DFT results

DFT-r2SCAN run on Li4PtZnGe2 (No. 160) finished: cell volume per atom = 13.9 Å³/atom
DFT-PBE run on Lu2Hf2O7 (Cm) finished: cell volume per atom = 12.7 Å³/atom